We ran DFT (r2SCAN) on Ba3CuAu3 (space group Imm2, no. 44) and found that its elastic modulus c44 is 16.7 GPa, its elastic modulus c55 is 14.1 GPa and its elastic modulus c66 is 21.1 GPa.
We ran DFT (r2SCAN) on Mn2Rh9Ir (space group P4/mmm, no. 123) and found that its ΔEf is -0.15 eV/atom.
When KZnFeF6 (space group Imma, no. 74) is calculated with r2SCAN+U, the minimum Fe–F interatomic distance is 1.92 angstrom, the minimum Zn–F interatomic distance is 1.95 angstrom and the minimum K–F interatomic distance is 2.68 angstrom.
We ran r2SCAN+rVV10 shifted to the HSE06 gap on C18H15Cl3N2Zn (space group P-1, no. 2) and found that its refractive index in the long-wavelength limit is 1.87, its high-frequency dielectric constant ε∞ is 3.51, its n(589 nm) is 1.95, its static electronic birefringence is 0.489, its Δn at 589 nm is 0.577 and its V-number is 15.
We ran DFT (r2SCAN) on AgTi2(AsO4)3 (space group R-3c, no. 167) and found that its ΔEf is -1.90 eV/atom.
We ran DFT (r2SCAN) on Sr2Rh5Bi4 (space group Fmmm, no. 69) and found that its Rh 4d orbital occupancy per atom is 8.6, its band center ε_4d − EF of occupied Rh states is -2.31 eV, its Bi 6s orbital occupancy per atom is 1.7, its band center ε_6s − EF of occupied Bi states is -11.82 eV, its Bi 6p orbital occupancy per atom is 3.4 and its band center ε_6p − EF of occupied Bi states is -3.79 eV.
We ran r2SCAN+U+rVV10 on NiC4O4·6H2O (space group P21/c) and found that its O 2p orbital occupancy per atom is 4.9 and its occupied O 2p band center relative to the valence band maximum is -3.76 eV.
When Mn4Se3S2 (space group C2/m, no. 12) is calculated with DFT (r2SCAN), the ωp is 2.50 eV, the root mean square (RMS) electron velocity on the Fermi surface is 3.89 ×10⁵ m/s, the resistivity–mean free path product (ρλ) is 32.7 ×10⁻¹⁶ Ω m², the plasma frequency along the direction where it is lowest is 1.77 eV, the largest principal plasma frequency is 2.83 eV and the resistivity–mean free path product along the best axis is 25.0 ×10⁻¹⁶ Ω m².